DFT results

Calculations on a (10-10) slab of ZrMn2 intermetallic (P63/mmc) with r²SCAN yield a surface energy of 1.83 J m-2.
Calculations on the (001) surface of Pd4InSi (Pnma) with r²SCAN yield an E_vac − EF of 4.54 eV.